DFT results

HSE06 gives lonsdaleite (C) (space group P63/mmc) a calculated smallest direct gap of 6.359 eV. In experiments on C (diamond, Fd-3m), the smallest direct gap is 7.3 eV (Γ25'v to Γ15c).
B3LYP predicts that trigonal YScInN₃ (space group P3m1, no. 156) has a calculated smallest direct gap of 3.629 eV.